Simulation summary

* Ge4 Pb2 Si1 Sn1 in Amm2, (010)-plane biaxial strain: +1.5%: SevenNet-l3i5 (machine-learned potential) strain energy per atom 2.851 meV/atom, mean in-plane stress (negative in compression) 1.040 GPa
* Ag2 Au1 Bi2 in Cmce, 2 GPa: PBEsol average volume per atom 22.0 Å³ per atom